Calculated properties

Task: estimate the r2SCAN meta-GGA result for iron monosilicide (FeSi) (C2/m, #12).
Answer: volume per atom 11 Å^3/atom

Task: estimate the r2SCAN meta-GGA result for LiBi₃S₅ (C2/m, #12).
Answer: energy separation between the two highest valence bands 0.04 eV

Task: estimate the r2SCAN meta-GGA result for Rb₂NaCmF₆ (I4/m, #87).
Answer: size of the Na NMR quadrupolar coupling CQ 0.280 MHz and highest NQR transition frequency for Na 0.140 MHz

Task: estimate the r2SCAN meta-GGA result for Sc₄V₂Ge₃C₃ (C2/c, #15).
Answer: EFG tensor eigenvalue Vzz for V 3.51 ×10²¹ V/m², vanadium electric field gradient (EFG) asymmetry parameter 0.65, size of the V NMR quadrupolar coupling CQ 4.42 MHz and highest NQR transition frequency for V 0.905 MHz